Computed values

[PBEsol] Ge1 Si4 Sn1 in P3m1, No. 156, In_{Ge} center (next to 1 Ge and 3 Si), 1-in-6 replacement: average DOS within approximately ±0.4 eV of the Fermi level = 0.106 states/eV per atom
[HSE06] Mo8 V1 in I4/mmm, No. 139: average DOS within approximately ±0.4 eV of the Fermi level = 0.453 states/eV per atom
[HSE06] P1 Pd5 Zn1 in P4/mmm, No. 123, neutral Pdᵢ center, 28-atom simulation cell: average DOS within approximately ±0.4 eV of the Fermi level = 0.275 states/eV per atom
[PBEsol] C2 Hf5 N4 V1 in P3m1, No. 156, neutral v_{N} center (site 3 of 4), 48-atom simulation cell (remark: doubtful: the cells may differ in a second way, such as a distortion that only some of them made, so their differences needn't come from the stated change): average DOS within approximately ±0.4 eV of the Fermi level = 0.308 states/eV per atom
[r²SCAN] Cu1 Pt1 Zr4 in P4/mmm, No. 123, neutral V_{Cu} center, 24-atom simulation cell: average DOS within approximately ±0.4 eV of the Fermi level = 0.714 states/eV per atom
[LDA] MoNi5 in F-43m, V substituting for Mo, 12.5% V: average DOS within approximately ±0.4 eV of the Fermi level = 1.006 states/eV per atom
[LDA] δ-Al3Ni2 in P-3m1, Fe substituting for Al (11-fold site), 1 in 18: average DOS within approximately ±0.4 eV of the Fermi level = 0.376 states/eV per atom, near-EF spin polarization = -12.21 %, net spin magnetisation per cell = 3.205 Bohr magnetons, highest spin moment of any atom = 2.779 Bohr magnetons
[PBEsol] body-centered cubic Nb, Fe_{Nb} center, 1-in-32 replacement: average DOS within approximately ±0.4 eV of the Fermi level = 1.308 states/eV per atom
[r2SCAN+rVV10] CaNiSi3 in I4mm, neutral Si vacancy (5-fold site), 25-atom cell: average DOS within approximately ±0.4 eV of the Fermi level = 0.263 states/eV per atom
[r²SCAN] Co1 Cu3 Y4 in Pmm2, No. 25, Pd_{Cu} center (site 3 of 3), 1-in-12 replacement: average DOS within approximately ±0.4 eV of the Fermi level = 0.787 states/eV per atom
[r²SCAN] La2Ag3GaAl4 in P-4m2, neutral Al vacancy (site 3 of 3), 30-atom cell: average DOS within approximately ±0.4 eV of the Fermi level = 0.509 states/eV per atom
[r²SCAN] ordered Ga₀.₇₅Al₀.₂₅P₀.₅Sb₀.₅ in R3m, No. 160, Ge_{Ga} center (site 1 of 3), 1-in-12 replacement: average DOS within approximately ±0.4 eV of the Fermi level = 0.092 states/eV per atom